Computed values

1. W54Si36C10 in the amorphous state, melt-quenched: DFT-PBEsol (remark: a learned potential made the glass) density d 13.2 g/cm^3
2. solid Pb(C12H20P)2 (C12H20P has SMILES CC(C)(C)c1ccc(C(C)(C)C)[p-]1), molecular crystal, space group P21/c, 8 formula units per primitive cell, an ordered model of a disordered crystal: rev-vdW-DF2 mass per unit volume 1.550 g/cm^3, length of the crystallographic unique axis 19.981 Å
3. ZrN in Fm-3m, randomly distributed substitutional Si on Zr sites, 5.8 per 100 lattice sites, or 12% of the Zr sites: DFT-PBEsol crystallographic density Dx 7.04 g/cm^3, (V − V_perfect)/V_perfect at equal number of lattice sites (uncertainty ≥ 0.5 pp) -2.2 %
4. monoclinic P21/c phase of HfO2 with 12.5% of its cations replaced by La, one adjacent cation plane after another along the c axis of the polar phase, and 3.12% of its O atoms removed for charge neutrality, stress-free, Hf28La4O62 cell: r²SCAN+rVV10 volumetric mass density 9.574 g/cm^3, effective polar phonon frequency 311 cm-1